{"formula": "tetragonal ScPtAg", "sg": "P4/nmm", "case": "neutral v_Ag, 24-atom supercell, referenced to the pure elements", "xc": "PBEsol", "formation energy E_f [eV]": 1.3}
{"formula": "tetragonal Sc7TaAg4Zn4", "sg": "I4/mmm", "case": "closely spaced dopants", "xc": "r2SCAN+SOC", "remark": "doubtful: it includes the strain energy of another functional's geometry", "pair interaction energy (negative = attractive) [eV]": -0.413}
{"formula": "tetragonal Pb4SnSeTe4", "sg": "I4mm", "case": "(110) face, 12.7 Å thick film", "xc": "HSE06", "nearest-neighbor distance averaged over all atoms [Å]": 2.994, "slab thickness between the outermost nuclei [Å]": 9.850, "shortest interatomic contact [Å]": 2.826}
{"formula": "hexagonal ZrPtAl", "sg": "P-62c", "case": "Au_Pt (next to 6 Al and 3 Zr), substitution level 1/12", "xc": "HSE06", "electronic DOS in a window of about ±0.4 eV centered on the Fermi energy [states/eV per atom]": 0.282}